## ordered Sr0.2Ca0.8O (C2/m)
r²SCAN0 results
calculated E_g: 6.26 eV

## AgF6GeLi (P-31c)
DFT (r2SCAN) results
calculated E_g: 3.05 eV

## CdS4SrZn2 (I-42m)
DD-RSH-CAM with spin-orbit coupling results
calculated E_g: 3.54 eV

## AuGdTe2 (C2/m)
hybrid DFT (HSE06) results
calculated E_g: 0.70 eV